First-principles data

At the r2SCAN+rVV10 level, the band of the antisymmetric C-H stretch of CH3 bonded to O (4 modes per cell) at the reacting site after the step O-Hf(OMe)3* → O-HfH(OMe)2* + H2C=O (earlier: Hf(OMe)4 monomer binds at O-H and loses OMe as MeOH) on (101)-oriented alpha-cristobalite SiO2 with 4.9 Q3 Si-OH surface sites per nm² (1.6 nm² cell) (remark: such values missed their lab check in r2SCAN+rVV10; the product may have lower forms) shows a position of the band's lowest-lying mode in the harmonic approximation of 3067 cm^-1 and a harmonic vibrational frequency of the band's highest mode of 3099 cm^-1.

According to DD-PBE0 on HSE06 geometries, the (H_i–Al_Hf) defect complex in ordered Hf0.5Zr0.5O2 [No. 7] (polar orthorhombic phase, Hf and Zr in alternate (001) planes, charge +1, spin 1/2, about C1 symmetry, nucleus: O with 1 Hf at 2.13 Å, 1 Al at 2.14 Å and 1 Zr at 2.28 Å, with the most spin) (remark: a lower, rearranged state exists) has an isotropic hyperfine parameter a for ¹⁷O of -43.9 MHz, a ¹⁷O anisotropic HFCC A_aniso (A∥ = A_iso + 2A_aniso) of -120 MHz, a CQ(¹⁷O) of -13.2 MHz and a Voronoi atomic spin population ρ of 0.790 electrons.

At the rev-vdW-DF2 level, SiOC(CH3)(CHC(CH3)(O))* → acac* + Si* on the Rh(100) surface (acac: acetylacetonate) (remark: the barrier may be too low, as DFT didn't follow the whole path) shows an oxygen-silicon distance in the activated complex (bond being broken) of 2.58 Å, a ν‡ (magnitude of the imaginary frequency, fixed slab) of 33 cm^-1, a net charge on the adsorbate at the saddle point (Bader partitioning) of 0.25 e and a zero-point energy correction to the forward activation energy of -0.02 eV.

At the G0W0@ωB97X-D3(BJ)//ωB97X-D3(BJ) level, gaseous GaMe2(OMe) (name: methoxodimethylgallium) (remark: not checked against measurements) shows a vertical ionization energy from occupied level 8 (counted from the HOMO, degenerate levels as one) of 15.8 eV, a vertical ionization energy from occupied level 9 (counted from the HOMO, degenerate levels as one) of 21.5 eV, a vertical ionization energy from occupied level 10 (counted from the HOMO, degenerate levels as one) of 22.0 eV, a vertical ionization energy from occupied level 11 (counted from the HOMO, degenerate levels as one) of 22.2 eV, a vertical ionization energy from occupied level 12 (counted from the HOMO, degenerate levels as one) of 25.8 eV and a vertical ionization energy from occupied level 13 (counted from the HOMO, degenerate levels as one) of 29.9 eV.

At the ωB97X-D3(BJ) level, the gas-phase oxidative addition Ru(PhEt) + SiHCl3 → RuH(SiCl3)(PhEt) (PhEt: ethylbenzene) (remark: an atom bridges the metal and another atom in the product) shows a Si–H distance in the product (broken bond) of 2.26 Å, a Mayer bond order of the broken Si-H bond in the product of 0.15, a d(Ru–Si) of the new bond in the product of 2.21 Å, a MBO of the newly formed Ru–Si bond in the product of 0.99, a d(Ru–H) of the new bond in the product of 1.60 Å and a MBO of the newly formed Ru–H bond in the product of 0.79.

At the r2SCAN+rVV10 with PBEsol's Born charges and ε∞ level, perovskite SrHfO3 with 1 Zn for Hf and 2 Nb for Hf in 8 formula units (lowest arrangement found, stress-free, space group P-1, pseudocubic axes a ≤ b ≤ c, single domain at 0 K and fixed strain) (remark: this method missed its lab check) shows a smallest eigenvalue of the static dielectric tensor of 32.7, an intermediate principal value of the static permittivity tensor of 35.5 and a maximum static dielectric eigenvalue ε_max of 43.5.

According to harmonic transition-state theory on rev-vdW-DF2, the reaction Ni(tmeda)* → Ni* + tmeda* on Si-terminated NiSi2(111) precovered with 15.6 Ni per nm² (1.15 nm² cell, tmeda: tetramethylethylenediamine) (remark: this method missed its lab check on clean surfaces' barriers; the barrier may be too high, as the path starts above the reactants' lowest state; the saddle has no imaginary mode on a rigid slab; the program warned about an electronic state) has a log10 of the forward rate constant in s⁻¹ at 200 °C of 5.2, a log10 of the forward rate constant in s⁻¹ at 300 °C of 6.3, a log10 of the forward rate constant in s⁻¹ at 400 °C of 7.1 and a 300 °C reverse rate constant per site at unit coverages, log10(k/s⁻¹) of 6.6.

At the HISS level, the (H_i–C_O) defect complex in bixbyite indium oxide (net spin 1 μB at charge 0 and 0 μB at charge -1) (remark: one charge is never the lowest (negative U)) shows a mass-weighted displacement ΔQ between charge states 0 and -1 of 3.30 amu^½ Å and a maximum atomic displacement between charge states 0 and -1 of 0.54 Å.

According to r2SCAN on HSE06 geometries, Cu on Zn's site next to S on O's site in wurtzite ZnO [P63mc] (charge +2, spin 1/2, about C1 symmetry, nucleus: O with 4 Zn at 1.97 to 2.00 Å, 2.87 Å from the atom with the most spin) (remark: in a test radical the isotropic part was over 25% off the all-electron value) has an isotropic hyperfine parameter a for ¹⁷O of -2.72 MHz and a ¹⁷O anisotropic HFCC A_aniso (A∥ = A_iso + 2A_aniso) of -1.46 MHz.

According to HSE06 on r2SCAN+rVV10 geometries, the noncentrosymmetric orthorhombic Pca2₁ polymorph of ZrO2 ((011) film at -3% biaxial strain, uniform polarization reversal with oxygen crossing the cation planes, through Pbcm) has a theoretical energy gap (at the transition state) of 5.71 eV.

According to HSE06 on r2SCAN geometries, a Ga atom (neighbours O at 1.84, 1.85 and 1.89 Å; nearest metal Zn at 2.94 Å; 1.62 Å from the defect) with the most spin in its sphere at an O vacancy with one H 3.2 Å away (charge 0; as H on metal; the missing O was bonded to 2 Ga and 1 Zn; the metals nearest to the vacant site are Ga at 1.6 Å, Zn at 1.7 Å, Zn at 2.6 Å, Ga at 3.1 Å and Ga at 3.2 Å) in amorphous Ga-Zn-O with Ga:Zn = 1:1 (remark: a learned potential made the glass; this form is never the stable one in HSE06) has a s-orbital spin population in the atom's PAW sphere of 0.106 electrons, a spin-up minus spin-down p occupancy of the atom's PAW sphere of 0.123 electrons and a d-projected spin population within the atomic PAW sphere of 0.008 electrons.

At the HSE06 hybrid DFT level, the (Sc_Hf–Al_Hf) defect complex in monoclinic hafnium oxide (charge -1, spin 1/2, about C1 symmetry, nucleus: Sc with 7 O at 2.04 to 2.76 Å, part of the defect, 2.76 Å from the atom with the most spin) (remark: transition-metal guests' couplings missed their lab check; this charge is never the stable one) shows an isotropic ⁴⁵Sc hyperfine coupling constant A_iso of 2.48 MHz and a (A∥ − a_iso)/2 for the ⁴⁵Sc nucleus of 2.04 MHz.

According to HSE06 on r2SCAN geometries, an O atom (bonded to 3 Ga; 3.09 Å from the defect) at an O vacancy (charge 0; the missing O was bonded to 3 Ga; nearest metals Ga at 1.5 Å, Ga at 1.7 Å, Ga at 2.9 Å, Ga at 3.0 Å and Zn at 3.5 Å) in amorphous Ga-Zn-O with Ga:Zn = 5:1 (remark: such values missed their lab check; a learned potential made the glass) has a nuclear quadrupole coupling constant C_Q of ¹⁷O of 4.99 MHz.

According to RPBE, Ar segregant at the N-terminated Cu(111)/TiN(111) coincidence interface (one solute atom per 0.66 nm², matched at 4:3 surface cells, rotated by 30°, TiN strained by -2.4% and -2.4%) (remark: the same calculation in r2SCAN missed its lab check; an idealized interface, with no sites tried inside the TiN) has a Rice-Wang change in work of separation per solute atom, solute on the Cu fracture surface (negative if embrittling) of -4.87 eV.

At the ωB97X-D3(BJ) level, the transition state of the gas-phase protolysis SiH3N(CH3)2 + CH3SH → SiH3SCH3 + HN(CH3)2 (singlet path) shows a modulus of the imaginary frequency ω‡ of 558 cm^-1 and a net charge of the first reactant fragment from Hirshfeld population analysis of 0.28 e.

At the rev-vdW-DF2 level, dissociation of adsorbed Al(CH3O)I into adsorbed AlI and CH3O on the Al-terminated (110) surface of D0₂₃ ZrAl3 (remark: this method missed its lab check) shows an activation energy from the adsorbed reactant of 0.69 eV.